| Compound | Symmetry | System | Method | Remark | Calculated E$_g$ [eV] |
|---|---|---|---|---|---|
| Ti2OsRu3Si2 | Pn-3m | - | HSE06 | - | 0.78 |
| monoclinic BiIn$_3$Sb$_2$Te$_9$ | Cm | free-standing 2D crystal, 1 layer | BEEF-vdW | - | 0.35 |
| Li2Cu2TiS4 | I-42m | (001) surface, 11.2 Å film | r²SCAN | - | 1.90 |
| trigonal In$_2$Al$_2$NP$_3$ (11$\bar{2}$0) surface | P3m1 | 3.8 Å film | mTASK | - | 3.28 |
| Sc2LiAgHf2Se8 | Imm2 | - | BLYP | - | 0.80 |
| cubic Ti$_6$Al$_2$C (111) surface | Fm$\bar{3}$m | 18.9 Å film | PBEsol | - | 0.00 |
| orthorhombic Ti$_2$Ni | Fmmm | - | HSE06 | - | 0.00 |
| Pd5Ni | P4/mmm | (110) surface, 7.7 Å film | LDA | - | 0.00 |
| trigonal RbCoBiCl$_6$ (11$\bar{2}$0) surface | P312 | 13.4 Å film | LDA | - | 0.00 |
| tetragonal Cs$_2$AuMnBr$_6$ (100) surface | I4/mmm | 7.7 Å film | PBEsol+DMFT | doubtful: the result may owe much to the strain of another method's geometry | 1.11 |
| monoclinic LaYCu$_2$S$_2$Te$_2$ | Pc | - | DD-r2SCANH | - | 1.16 |
| TiZnBi | - | slab cut parallel to the (001) plane, about 14 Å thick ({001} on the underlying tetragonal axes), with Sb for the outermost Bi | HSE06 | - | 0.00 |